Simulation summary

Calculations on La3GeS2 in C2/m (Immm order) with mTASK yield a theoretical band gap of 0.00 eV. With r2SCAN meta-GGA, we obtain for rhombohedral La<sub>2</sub>MgSiS<sub>6</sub> in R-3 an electron effective mass of 0.82 m_e.